Formula; Symmetry; System; Method; Remark; Result
bare W(110); -; "reaction Hf(NMe2)4 → Hf(NMe2)3* + NMe2* (Hf(NMe2)4 = tetrakis(dimethylamido)hafnium) at a full inhibitor layer of trimethoxy(propyl)silane (bound by Si(nPr)(OMe)3 → SiC5H13O2* + CH2O* + ½ H2; 2.0 per nm²), 1.48 nm² cell, gas at 10 Pa"; transition-state theory on rev-vdW-DF2//r2SCAN+rVV10; "not checked against measurements; the inhibitors move aside, over an unknown barrier; with estimated vibrations"; log10 of the forward rate constant from the adsorbed state (s⁻¹) at 250 °C -9.1
AlCl₃ on the fully Si–H terminated 4H-SiC(0001) surface; -; adsorbed as the whole molecule, 1.02 per square nanometre; r2SCAN+rVV10; not checked against measurements; adsorption energy relative to ½ Al₂Cl₆ 0.26 eV
amorphous SiO2 with 4.1 OH per nm²; -; "reaction [C4H7O2]* + Hf(NMe2)4 → NMe2* + [C4H7O2]Hf(NMe2)3 (Hf(NMe2)4 = tetrakis(dimethylamido)hafnium) at a full inhibitor layer of butanoic acid (bound by nPrCOOH + OH* → C4H7O2* + H2O; 3.4 per nm²), 1.45 nm² cell, gas at 10 Pa"; transition-state theory on ωB97M-V//r2SCAN+rVV10; "not checked against measurements; an unconfirmed saddle; one patch of a glass that a learned potential made; the separated products may be too high; the slab has a lower form; with estimated vibrations"; "base-10 logarithm of the per-site net rate in s⁻¹ at 150 °C, assuming no competing reactions -11.1; base-10 logarithm of the per-site net rate in s⁻¹ at 250 °C, assuming no competing reactions -10.0; base-10 logarithm of the per-site net rate in s⁻¹ at 350 °C, assuming no competing reactions -9.2"
a-InGaZnO₄ (cooling rate 3 K/ps); -; "O atom (bonded to 1 In, 1 Ga and 2 Zn; to 1 Ga and 2 Zn without the defect; 2.81 Å from the defect) at interstitial H (charge -1; as a hydroxyl; nearest metals Ga at 2.6 Å, Ga at 2.6 Å, Zn at 3.1 Å, Zn at 3.1 Å and Zn at 3.2 Å)"; LAK on r2SCAN geometries; "such values missed their lab check; a learned potential made the glass; metals trap two of the electrons, and in HSE06 such forms are almost never as stable as charge +1; includes a lasting rearrangement of the glass; the sign means little, as η is near 1"; ¹⁷O quadrupolar coupling constant C_Q 2.21 MHz
reaction Al(SH)₃⁺(g) → Al(SH)₂⁺(g) + SH(g); -; -; ωB97M-V//ωB97X-D3(BJ); not checked against measurements; 0 K dissociation energy 1.57 eV
monoclinic HfO2; P21/c; vacancy of O, on the O site with 3 Hf neighbours at a mean 2.08 Å, net spin 0 μB at charge +2 and 1 μB at charge +1; DD-r2SCAN; -; "(+/2+) thermodynamic transition level above the valence band edge 4.06 eV; (+/2+) thermodynamic transition level below the conduction band edge 2.52 eV"
clean Si(001)-2×1; -; "band of the Si-Si stretch of SiH bonded to two Cl and Si (mixed with the motion of the slab's own bonds; symmetric Si-Cl stretch of Cl bonded to Si; one mode per cell) at the reacting site after the step SiH2Cl2(g) → SiHCl2* + H* (at the two atoms of one dimer (bare Si and bare Si)), 2.4 nm² cell"; GGA-PBEsol; "not checked against measurements; the product may have lower forms"; I_IR per cell (E ⊥ surface) 4.9 km/mol
bare Ru(0001) surface; -; "bis(ethylcyclopentadienyl)ruthenium adsorbed on a full inhibitor layer of methanesulfonic acid (bound by MeSO3H → CH3SO3* + ½ H2; 5.7 per nm²), less one molecule per cell,, lateral cell area: 1.57 nm²"; rev-vdW-DF2//r2SCAN+rVV10; not checked against measurements; ΔE_ads for the molecularly adsorbed state (negative = stable) -0.71 eV
C at the Σ3 (110) twist grain boundary in bcc Mo; -; most stable interstitial site, one solute atom per 0.84 nm²; r²SCAN; this method missed its lab check; solute trapping energy relative to an interstitial site in bulk Mo, negative if trapped -1.27 eV
C₂H₆ adsorbed on RhSi(011) (MnP type, b < a < c setting) with Si termination; -; -; rev-vdW-DF2; this method missed its lab check on binding energies; "free energy of adsorption with harmonic vibrational contributions at 200 °C and 10 Pa 0.69 eV; free energy of adsorption with harmonic vibrational contributions at 300 °C and 10 Pa 0.88 eV; free energy of adsorption with harmonic vibrational contributions at 400 °C and 10 Pa 1.07 eV"
AlN(10-10), with one F on each top Al and one H on each top N, after adsorbing 6.5 HF per nm²; -; reaction HF(g) → HF(surface, split or whole), lateral cell area of 0.93 nm²; RPBE//r2SCAN+rVV10; "not checked against measurements; a rebuilt layer, which a real surface needn't reach"; "avg. reaction energy, zero to current coverage -0.87 eV; mean differential reaction energy over the coverage step from 4.3 per nm² to this coverage -1.04 eV"
wurtzite GaN with Sr on 12.5% of the cation sites and Hf on 12.5% of the cation sites; -; stress-free, one quasi-random Ga36Sr6Hf6N48 cell; r²SCAN; not checked against measurements; squared thickness-mode coupling factor k_t² 2.5 %
gas-phase reaction [Al(SH)3]2 → 2 Al(SH)3; -; -; a collision-limit estimate on r2SCAN-D4//PBE0-D3(BJ); not checked against measurements; "log10 k_∞ (s⁻¹), upper bound, 200 °C 3.5; log10 k_∞ (s⁻¹), upper bound, 300 °C 6.3; log10 k_∞ (s⁻¹), upper bound, 400 °C 8.2"
cubic diamond (C); -; defect pair of interstitial carbon and a hydrogen interstitial, charge -1, Cs symmetry, local vibrational mode: the 3rd highest of 7 found about its light atoms, a bend or wag of H across its bond to C; RPBE at r2SCAN's lattice; -; harmonic wavenumber ν̃ 1760 cm^-1
La substituting for Zr in an orthorhombic Hf₀.₅Zr₀.₅O₂ capacitor with TiN(111) electrodes and 5.6 additional O atoms per nm²; -; interface 1, orthorhombic Hf₀.₅Zr₀.₅O₂ side, 5.2 Å from the electrode's outermost atomic plane, site with 7 bonds to O, sheet density 6.3×10¹³ cm⁻²; r²SCAN; "one site in one model; the oxide holds a little charge at the Fermi level"; charge state adopted at the electrode's Fermi energy -1 e
O interstitial in amorphous In-Zn-O (In:Zn = 1:5); -; at a site where it rests at charge 0 as a peroxide ion, with O bonded to Zn at 1.96 Å, Zn at 2.01 Å, Zn at 2.17 Å, and O bonded to Zn at 2.05 Å, In at 2.20 Å; HSE06 (relaxed in HSE06); "a learned potential made the glass; not checked against measurements, and a related check on crystals missed; one site in one model"; (2-/0) thermodynamic transition level above the valence band edge 1.41 eV